PBEsol+DMFT gives a neutral Ru monovacancy in Mo₂CrRuN₄ (molybdenum chromium ruthenium nitride) (P3m1) (cell size N_atoms = 32) a largest lasting moment of a d shell in the paramagnet of 0.362 μB and a largest instantaneous moment of a d shell of 1.961 μB. PBEsol+DMFT predicts that the (010) face of Ti₃VC₂N₂ (C2/m) (4.5 Å slab) has a largest lasting moment of a d shell in the paramagnet of 0.160 μB, a largest instantaneous moment of a d shell of 1.740 μB and a mass enhancement of the quasiparticles of 1.169. PBEsol+DMFT predicts that V₃Ga₂N (vanadium gallium nitride) (P4₁32) has a largest lasting moment of a d shell in the paramagnet of 0.233 μB and a largest instantaneous moment of a d shell of 1.843 μB. PBEsol+DMFT gives Mn incorporated on the Sc sublattice in intermetallic LaSc₂In₃ (P4/mmm) (on 1 of 8 sublattice sites) a largest lasting moment of a d shell in the paramagnet of 3.640 μB and a largest instantaneous moment of a d shell of 3.754 μB.